Computed values

HfCo2B2 in No. 139 by PET-OMat-S (machine-learned potential) (remark: without LO-TO splitting) => highest phonon wavenumber at q = 0 (without LO–TO splitting) 558 cm^-1
Bi3InS6 in R3m by LDA => cell volume per atom 23.6 Å^3/atom
Ti4IrRh in No. 123 by r2SCAN+D3(BJ)-ATM+SOC => density of states within about 0.2 eV of the Fermi energy 0.385 states/eV per atom
LiGaSi2O6 in No. 21, fixed LiAlSi2O6 cell by PBEsol => theoretical smallest valence-to-conduction band gap at the same k-point 4.811 eV
Cs3Rb3Au2Br4 in No. 12 by r²SCAN => hole conductivity effective mass (directional harmonic mean) 1.827 m_e, max. Γ phonon freq. (computed cell) 87.43 cm^-1, E_mix (ref. Rb3AuBr2 and Cs3AuBr2, both Immm) 4.691 meV per atom
Mg3AuGa3Ge2 in No. 189 by HSE06 => cell volume per atom 18.4 Å^3/atom
bismuth oxytelluride (Bi2O2Te) in No. 139, (110)-plane biaxial strain: +0.8% by r²SCAN (remark: doubtful: the gap is so narrow that the bands may be crossed or inverted) => theoretical smallest valence-to-conduction band gap at the same k-point 1.332 eV
CaZnC2N4 in No. 166, (1,1) superlattice by r²SCAN => average electron effective mass 0.69 m_e
Li4HfS4 in No. 121 by PBEsol+SOC => cell volume per atom 21.2 Å^3/atom
RuPt in No. 123, under +6.75% shear between [100] and [001] by PET-OMAD-S (machine-learned potential) => frequency of the lowest Γ-point optical mode (negative values denote imaginary frequencies) 130.0 cm^-1
HfV2Rh9 in No. 164, (0001)-plane biaxial strain: -0.8% by MACE-MPA-0 (machine-learned potential) => cell volume per atom 14.3 Å^3/atom
In2AlP2As in No. 119, (001)-plane biaxial strain: -1.6% by PBEsol => theoretical band gap E_g 0.87 eV
Sc2GaAl3 in No. 25 by MACE-MPA-0 (machine-learned potential) => frequency of the lowest Γ-point optical mode (negative values denote imaginary frequencies) 88.99 cm^-1
W2Se3Te in No. 156, (0001)-plane biaxial strain: +1.5% by r2SCAN+rVV10 => ΔE vs. the undeformed cell 6.484 meV per atom, mean in-plane stress (negative in compression) 3.104 GPa
CsLiZnTe2 in No. 156 by HSE06 => theoretical band gap E_g 1.62 eV
Cu2Ga2SeSTe2 in No. 5 by PBEsol => incompressibility 65 GPa
YGa4AlP6 in No. 156 by vdW-DF3-opt1 => hole conductivity effective mass (directional harmonic mean) 0.345 m_e
LaLuSbTe in No. 160 by r²SCAN => D_calc 7.508 g/cm3, mean distance to the closest neighbouring atom 3.079 Å, a-axis length 4.436 Å, cell length c 21.93 Å, average distance from the Lu site to its 6 nearest neighbors 3.056 Å
tristrontium tungstate (Sr3WO6) in No. 12 by r²SCAN => D_calc 6.063 g/cm3, mean distance to the closest neighbouring atom 2.094 Å, a-axis length 10.10 Å, b-axis length 5.902 Å, cell length c 5.985 Å, conventional unit-cell parameter β 123.6 deg
ScZrP2 in P4/mmm by HSE06 => incompressibility 128 GPa
SiSn in No. 8, under an applied pressure of 1.5 GPa by HSEsol (remark: doubtful) => theoretical band gap E_g 0.25 eV
MgZr3N in No. 221 by LAK => density of states within about 0.2 eV of the Fermi energy 0.464 states/eV per atom
LaBiScAlO6 in No. 146 by MACE-MPA-0 (machine-learned potential) => shear modulus (VRH average) 73.89 GPa, Hill Young's modulus E_H 189.1 GPa, C11 269.6 GPa, C12 115.1 GPa, C13 80.08 GPa, C33 213.7 GPa
TaMnCrS6 in No. 8 by rVV10 => cell volume per atom 19.2 Å^3/atom